## Zn₃Pd₄La₂ in No. 64
r²SCAN results
net magnetic moment μ: 0.0 μB per atom

## Ti₅Ca₃O₁₂ in No. 167
r²SCAN+U results
remark: the magnetic order is undecided
net magnetic moment μ: 0.0 μB per atom

## KTiO(OH)3 in R3
HSE results
net magnetic moment μ: 0.0 μB per atom

## Sc₂ThBaGe₂N in No. 129
r²SCAN results
net magnetic moment μ: 0.0 μB per atom

## B5C2N5 in Pmma
r²SCAN results
net magnetic moment μ: 0.0 μB per atom

## V₂CuO₆ in No. 2
r²SCAN+U results
remark: the magnetic order is undecided
net magnetic moment μ: 0.1 μB per atom

## Zr₅Si₂P₂ in No. 64
r²SCAN results
net magnetic moment μ: 0.0 μB per atom

## W₄O₁₁ in No. 13
r²SCAN results
net magnetic moment μ: 0.0 μB per atom